Formula & Symmetry & Case & Method & Remark & Result & experiment \\
\hline
Cr3Ge2 & P-6m2 & - & DFT (PBEsol) & - & density of states within about 0.2 eV of the Fermi energy 0.694 states/eV per atom; isotropic shear modulus μ (Hill approximation) 72.02 GPa; aggregate Young's modulus Y (VRH) 192.4 GPa; C11 304.2 GPa; C12 174.2 GPa; C13 107.7 GPa & - \\
fluorite-type CoSi2 & Fm-3m & +1.6% biaxial strain in the (001) plane & DFT (r2SCAN) & without LO-TO splitting & top zone-centre optical mode 358 1/cm & - \\
Ca$_2$TiSnO$_6$ & P4/mmm, #123 & lattice parameters set to Pb$_2$TiSnO$_6$ values & DFT (r2SCAN) & - & mean NN distance 2.134 Å; average distance from the Ca site to its 12 nearest neighbors 2.839 Å & - \\
rock-salt HfN & - & - & AM05 & - & density of states within about 0.2 eV of the Fermi energy 0.301 states/eV per atom; average electron speed at the Fermi level 10.98 10⁵ m/s & - \\
Ti2Sn2MoSe10 & - & sheet & DFT-LDA & - & work function 5.7 eV & - \\
LiNiO$_6$Br & P312, #149 & - & revPBE & doubtful & reciprocal of the direction-averaged inverse hole effective mass 5.351 mₑ & - \\
CdSiN2 & R3m & on the lattice of ZnSiN2 & DFT (PBEsol) & - & mean NN distance 1.759 Å; average distance from the Cd site to its 4 nearest neighbors 2.049 Å & - \\
rhombohedral GeBiSbTe4 & R3m, rhombohedral & - & MACE-MPA-0 (machine-learned potential) & without LO-TO splitting & top zone-centre optical mode 147 1/cm & - \\
wurtzite ZnO & - & +2% axial strain in the [0001] direction & PBE0@PBE & - & computed smallest direct gap 3.106 eV & unstrained ZnO (wurtzite, P63mc): band gap = 3.35 eV (300 K, direct) \\
Sn$_4$GeS$_3$Te$_2$ & Cm, #8 & - & hybrid DFT (HSE06) & doubtful: the step to a band edge, which was taken from another method's bands, may not hold here & computed E$_g$ 0.0 eV & - \\
PtTl$_4$ & Im$\bar{3}$m, #229 & - & DFT (r2SCAN) & - & volume per atom 29 Å3/atom & - \\
BiRuO$_3$ & Pm$\bar{3}$m, #221 & - & revPBE & - & density of states within about 0.2 eV of the Fermi energy 0.706 states/eV per atom; spin polarization ratio near the Fermi energy -47.58 %; largest on-site spin moment 0.590 μB & - \\
VInAs & C2 & - & DFT (r2SCAN) & - & computed E$_g$ 0.0 eV & - \\
PtSn3P2 & P1 & -2.4% biaxial strain in the (001) plane, other dimensions held & DFT (PBE) & - & density of states within about 0.4 eV of the Fermi energy 0.136 states/eV per atom & - \\
ZnSc$_2$S$_2$Se$_2$ & Cmm2, #35 & lattice parameters set to ZnAl$_2$S$_2$Se$_2$ values & SevenNet-0+D3(BJ) (machine-learned potential) & without LO-TO splitting & top zone-centre optical mode 364 1/cm & - \\
Be4Se3S & P-43m & -3% biaxial strain in the (111) plane, other dimensions held & DFT-LDA & doubtful; without LO-TO splitting & top zone-centre optical mode 706 1/cm & - \\
ordered MnS$_{0.8}$Se$_{0.2}$ & R3m, #160 & - & LAK & - & computed E$_g$ 0.3 eV & - \\
ordered Hf$_{0.75}$Zr$_{0.25}$Se$_2$ & Amm2, #38 & (001) biaxial strain, ε = -0.5% & DFT (r2SCAN) & - & computed E$_g$ 0.5 eV & - \\
InScSTe$_2$ & - & atomically thin sheet, in-plane strain: -1%, biaxial & LAK & doubtful & electron affinity χ 4.6 eV & - \\
CdZn$_2$S$_3$ & P3m1, #156 & - & Stillinger-Weber (force field) & - & C44 28.16 GPa & - \\
SbGa$_3$Al$_2$N$_6$ & P3m1, #156 & - & DFT (PBEsol) & - & density 5.441 g/cm³; mean NN distance 1.946 Å; unit cell dimension a 3.172 Å; lattice constant c 16.42 Å; average distance from the Sb site to its 4 nearest neighbors 2.286 Å & - \\
Ga5InN6 & R3 & - & DFT (PBE) & - & CBM effective mass 0.14 mₑ & - \\
WS2 & - & sheet, -0.8% biaxial strain in its plane & DFT (r2SCAN) & - & energy relative to the unstrained structure 2.415 meV/atom; mean in-plane stress (σ$_{xx}$ + σ$_{yy}$)/2 (negative in compression) -1.582 N/m & - \\
Au$_2$In & P6$_3$/mmc, #194 & - & optB88-vdW & - & density of states within about 0.2 eV of the Fermi energy 0.302 states/eV per atom & - \\